Calculated properties

Calculations on a Ga atom (neighbours O at 1.83, 1.84 and 1.84 Å; H at 1.60 Å; nearest metal Zn at 2.94 Å; 1.6 Å from the defect) at an O vacancy holding one H (charge -1; as H on metal; the missing O was bonded to 1 Ga and 3 Zn; nearest metals Ga at 1.7 Å, Zn at 1.8 Å, Zn at 2.1 Å, Ga at 3.7 Å and In at 3.7 Å) in a-InGaZnO₄ at a low density of 4.75 g/cm³ with r²SCAN (remark: such values missed their lab check; a learned potential made the glass; it may ionize in a larger cell; metals trap two of the electrons, and in HSE06 such forms are almost never as stable as charge +1) yield a C_Q(⁷¹Ga) of 15.3 MHz and a η_Q of 0.59.
With rev-vdW-DF2 on r²SCAN+rVV10 geometries, we obtain for the reaction Si-N + HF → Si-F + H-N of one molecule with one Si-N bond in Si₄₆N₃₂C₂₆H₂₈ model of a-SiCN:H at 21 at% H (lowest value found among bonds of this type) (remark: the same calculation in r2SCAN+rVV10 missed its lab check on reaction energies; the glass is a bond-switching model; this glass's gap and easiest reactions may be those of defects) an E(product) − E(empty glass) − E(free molecule) of -1.95 eV.
Calculations on the reaction Si-CH3 + HF → Si-F + CH4 of one molecule with one Si-CH3 bond in OSG network (SiCOH) of composition Si₂₂C₂₂O₃₃H₆₆ with as many CH3 groups as silicon atoms (one bond chosen for a low TS, 1.85 Å long, coordination 2 O + 2 C at the attacked Si and 3 H + 1 Si at the leaving C, angles to the bond at that C 111°, 111°, 113°) with r²SCAN+rVV10 (remark: this method missed its lab check on reaction energies; the glass is a bond-switching model) yield a reaction energy (relative to the gas-phase molecule and pristine glass, by-product in the gas phase, negative if exothermic) of -1.64 eV.
Calculations on yttrium-doped wurtzite GaN (16.7% of cation sites) ((0001) film, equibiaxial strain -1%, one SQS realization, cell contents Ga₄₀Y₈N₄₈) with LDA (remark: not checked against measurements) yield a lattice parameter a of 3.225 Å and a c-axis length of 5.247 Å.
With rev-vdW-DF2, we obtain for the dissociation of adsorbed SiI₃CH₂CHCH₂ into adsorbed CH₂CHCH₂ and SiI₃ on the Si-terminated NiSi₂(111) surface (remark: not checked against measurements) a ΔE_r (each adsorbed species calculated separately) of -0.70 eV.
Calculations on the reaction Al* + F* + SiH4(g) → AlH* + SiH3F(g) at a top Al atom (originally bonded to 3 O and 3 F) on fluorinated α-Al2O3(0001), with 15.3 F per nm² (1.37 nm² cell) with rev-vdW-DF2//r²SCAN+rVV10 (remark: not checked against measurements) yield a reaction energy of the ligand's uptake of 0.89 eV.
Calculations on gaseous TaO(OH)3 (name: trihydroxooxotantalum) with r²SCAN-D4//ωB97X-D3(BJ) (remark: not checked against measurements; an electronic state is unsure) yield a vertical ionisation energy (VIE) of 11.05 eV.
Calculations on the band of the rock of CH3 bonded to C (mixed with the wag of CH2 bonded to C and Si; C-C stretch of CH2 bonded to C and Si; the higher in wavenumber of 2 such; one mode per cell) at the reacting site after the step O-H* + Si(nPr)Cl3 → O-Si(nPr)Cl2* + HCl on α-cristobalite SiO₂(101) slab bearing 4.9 single silanols (≡Si-OH) per square nanometer of surface (1.6 nm² per periodic cell) with rev-vdW-DF2 (remark: not checked against measurements; the product may have lower forms) yield a surface-normal component of the infrared intensity per cell of 0.1 km/mol.
Calculations on an O vacancy near the interface of amorphous HfO2 on amorphous Al2O3 (0.1 Å into the amorphous Al2O3 from interface 1, total charge +2, reaction: H in the O vacancy + H on a nearby anion → the vacancy + H2) with HISS + transition-state theory with a kT/h prefactor (remark: one path at one site in one model; not checked against measurements) yield a base-10 logarithm of the zero-point-corrected forward rate in s⁻¹ at 125 °C of 3.9, a base-10 logarithm of the zero-point-corrected forward rate in s⁻¹ at 400 °C of 7.8, a decadic logarithm of the ZPVE-corrected rate constant of the reverse reaction in s⁻¹ at 125 °C of -1.3 and a decadic logarithm of the ZPVE-corrected rate constant of the reverse reaction in s⁻¹ at 400 °C of 4.7.
With r²SCAN-D4/SMD//B3LYP-D4, we obtain for the oxidative attack of HO₂⁻ on the Si–Si bond of the SiH₂(OH)–Si(SiH₃)₃ cluster model of Si in water (extra explicit H2O: 3, etchant: 1 mol/L, reaction type: multistep oxidation) (remark: this method missed its lab check) a ΔG‡ at 25 °C (maximum rise in G from the reactants or any prior minimum) of 39.1 kJ mol⁻¹ and a decadic logarithm of the Eyring–Polanyi rate per bond in s⁻¹ at 25 °C with etchant at 1 mol dm⁻³ of 5.9.
With r²SCAN on r²SCAN+rVV10 geometries, we obtain for the reaction Si-Si + HF → Si-F + H-Si of one molecule with one Si-Si bond in SiN:H (Si-rich, amorphous, H content 13 at.%, model Si₅₂N₅₆H₁₆) (at one 2.6 Å Si–Si bond selected for a low-lying TS, attacked centre linked to 2 N and 2 Si, leaving centre to 1 N and 3 Si with its back bonds at 109°, 112° and 126° to that bond) (remark: not checked against measurements; the glass is a bond-switching model) a ΔE(free molecule + empty glass → pre-reaction complex) of -0.58 eV.
Calculations on MgCp2 adsorbed on bare bixbyite Y2O3(111) (coverage 0.52 × 10¹⁴ cm⁻², molecular state) with HSE06-D3//r²SCAN+rVV10 (remark: not checked against measurements; partly dissociated, with a bond stretched by over 18%) yield an adsorbate binding energy E_b (more negative = stronger binding) of -2.50 eV.
Calculations on an oxygen–zirconium divacancy in monoclinic ZrO₂ (space group #14) (charge-state-specific ground-state geometry) with HSE06 (remark: not checked against measurements) yield a formation energy change ΔE_form at the VBM for defect charge -2 and a -1.5% hydrostatic change in cell volume of 72 meV, a formation energy change ΔE_form at the VBM for defect charge -2 and a +1.5% hydrostatic change in cell volume of -57 meV, a strain-induced shift in formation energy under -2% in-plane biaxial strain on (001), q = -2, E_F = E_VBM of 292 meV, a strain-induced shift in formation energy under +2% in-plane biaxial strain on (001), q = -2, E_F = E_VBM of -323 meV, a formation energy relative to the unstrained crystal at -1% strain under [100] uniaxial stress, charge -2, Fermi energy at the valence band edge of 84 meV and a formation energy relative to the unstrained crystal at +1% strain under [100] uniaxial stress, charge -2, Fermi energy at the valence band edge of -94 meV.
Calculations on C₆H₆ adspecies on the Al termination of Al₃Ti(110) with RPBE//rev-vdW-DF2 (remark: the same calculation in rev-vdW-DF2 missed its lab check) yield an adsorption energy ΔE_ads (exothermic negative) of 0.19 eV and an energy of formation from CH₄(g) and H₂(g) of 7.19 eV.
Calculations on the removal of one fluorine atom from an isolated SiF₃(OH) molecule to leave SiF₂(OH) with CCSD(T)//ωB97X-D3(BJ) (remark: not checked against measurements) yield a BDE(0 K) of 7.10 eV.
With r²SCAN+rVV10, we obtain for polar orthorhombic (Pca21) ZrO2 with Si on 6.25% of the cation sites ((111) film at -2% biaxial strain, one quasi-random Zr30Si2O64 cell, uniform polarization reversal with oxygen crossing the cation planes, through Pbcm) (remark: the polar phase is strongly distorted) a mean anion displacement relative to the cations of 0.847 Å and an effective charge of an anion over its travel of -2.02 e.